Calculated properties

crystal	symmetry	method	result
Nb2V3Pt	P63/mmc, no. 194	r2SCAN meta-GGA	magnitude of C_Q(V) 3.11 MHz; highest pure quadrupole resonance frequency of vanadium 0.654 MHz
KMgCl2F	P4/mmm	r2SCAN shifted to the HSE06 gap	photon energy at which the direct absorption coefficient reaches 1 μm⁻¹ 7.15 eV; theoretical absorption onset relative to the band gap 0.40 eV; photon energy at which the direct absorption coefficient reaches 10 μm⁻¹ 7.98 eV; direct-transition absorption coefficient α(589 nm) 0.00 per μm; ideal solar conversion efficiency of a 0.5 micron thick PV cell without phonon-assisted absorption 0.0 %
Ti3CNS	P-3m1	r2SCAN meta-GGA	S 3p orbital occupancy per atom 4.6; centroid of the occupied S 3p PDOS (E_F = 0) -5.37 eV
C11H7Cl2NS	P21, no. 4	r2SCAN+rVV10	splitting of the top two valence bands 0.00 eV
GdAg2O4	C2/c, no. 15	r2SCAN meta-GGA	effective mass of electrons at an angle of 3° to the crystallographic c axis 1.8 m₀; effective mass of electrons at an angle of 3° to the normal of the (100) plane 3.3 m₀; electron effective mass along b 3.8 m₀
C6H8N2O2S	P-1	r2SCAN+rVV10	shortest C–H bond length 1.09 Å; shortest C–O bond length 1.21 Å; shortest C–N bond length 1.36 Å; shortest C–S bond length 1.79 Å
C12H10Cl2CsN2O4	P-1, no. 2	r2SCAN+rVV10	shortest Cs–O bond length 2.95 Å
Ni8Zn2Sn	C2/m, no. 12	r2SCAN meta-GGA	elastic tensor component C11 296 GPa; elastic tensor component C12 154 GPa; elastic tensor component C13 104 GPa; elastic tensor component C22 242 GPa; elastic tensor component C23 153 GPa; elastic tensor component C33 295 GPa
Li2AgCuBr4	Pmn21, no. 31	r2SCAN+rVV10	Ag 4d orbital occupancy per atom 9.9; occupied Ag 4d band centre relative to the VBM -3.05 eV; Cu 3d orbital occupancy per atom 9.9; occupied Cu 3d band centre relative to the VBM -0.48 eV; Br 4p orbital occupancy per atom 5.6; occupied Br 4p band centre relative to the VBM -3.61 eV
RbLaHgTe3	Cmcm, no. 63	HSE06 hybrid DFT	theoretical direct band gap 1.75 eV; theoretical band gap with SOC 1.51 eV; theoretical lowest direct bandgap including spin-orbit interaction 1.51 eV
Sc3VC3	Cmcm, no. 63	r2SCAN meta-GGA	shear modulus μ 82.1 GPa; elastic modulus 206 GPa; Poisson ratio (ν) 0.26; ρ_calc 3.82 g/cm³; bulk modulus under hydrostatic loading 138 GPa; elastic anisotropy (universal index) 0.52
C10H8HgI2N2S2	C2/c, no. 15	r2SCAN+rVV10	mean Bader effective charge Q_B of N -1.32 e; mean Bader effective charge Q_B of H 0.09 e; mean Bader effective charge Q_B of Hg 0.59 e; mean Bader effective charge Q_B of C 0.18 e; mean Bader effective charge Q_B of S 0.10 e; mean Bader effective charge Q_B of I -0.36 e